Computed values

| Compound | Space group | System | Method | Remark | Result |
|---|---|---|---|---|---|
| SnPtSeS$_2$ | C2/m | - | AK13 | - | mean clamped-ion dielectric constant 6.456; orientationally averaged refractive index in the long-wavelength limit 2.541 |
| AuPt$_5$ | P4/mmm | +2.4% biaxial strain in the (001) plane | DFT (r2SCAN) | - | cell parameter a 2.860 Å; c-axis lattice parameter 11.57 Å; mass per unit volume 20.57 g/cm3; mean nearest-neighbour (NN) spacing 2.777 Å; shortest Pt–neighbor distance in the first coordination shell 2.754 Å; maximum distance from Pt to its first-shell neighbors 2.863 Å |
| GeSc2Te4 | R-3m | - | hybrid DFT (HSE06) | - | computed energy gap 1.23 eV |
| L12 Rh$_3$Ti | - | - | PET-OMat-S (machine-learned potential) | without LO-TO splitting | maximum zone-center phonon frequency (no LO-TO splitting) 212 cm^-1 |
| IrCoSi$_4$ | R$\bar{3}$m | - | DFT-PBEsol | - | bulk modulus B$_0$ 187 GPa |
| Cd$_3$ZnS$_2$Te$_2$ | Cm | - | DFT (r2SCAN) | doubtful | mean clamped-ion dielectric constant 6.783; orientationally averaged refractive index in the long-wavelength limit 2.604 |
| GaLiRbCsH$_6$ | P3m1 | - | DFT-PBEsol | - | static dielectric constant κ 9.0 |
| Sn$_3$Pb$_3$SeS$_5$ | Cm | -1.5% biaxial strain in the (100) plane | hybrid DFT (HSE06) | - | cell parameter a 7.138 Å; unit-cell edge length b 12.05 Å; c-axis lattice parameter 7.864 Å; mass per unit volume 6.262 g/cm3; mean nearest-neighbour (NN) spacing 2.757 Å; shortest Pb–neighbor distance in the first coordination shell 2.781 Å |
| Zn$_4$Mg$_4$S$_7$Se | P3m1 | - | DFT-PBEsol | - | lowest zone-center optical phonon frequency (negative if imaginary) 24.56 cm^-1; mean clamped-ion dielectric constant 5.176; orientationally averaged refractive index in the long-wavelength limit 2.275; birefringence n$_∥$ − n$_⊥$ relative to the optic axis -0.027 |
| NiTi$_2$ | I4/mmm | +1.2% biaxial strain in the (001) plane | DFT (LDA) | - | density of states within about 0.2 eV of the Fermi energy 0.711 states/eV per atom; ⟨v$_F$⟩ 3.605 10⁵ m/s; strain energy 2.418 meV/atom; average in-plane stress (σ$_{xx}$ + σ$_{yy}$)/2 (tensile > 0) 2.459 GPa |
| CuAuRb$_2$Se$_2$ | C2/m | on the lattice of Cs2AuCuSe2 | DD-r2SCANH | - | computed energy gap 3.16 eV |
| TiMoGeC3 | P3m1 | - | LAK | doubtful: it includes the strain energy of another functional's geometry | E$_f$ 0.20 eV/atom |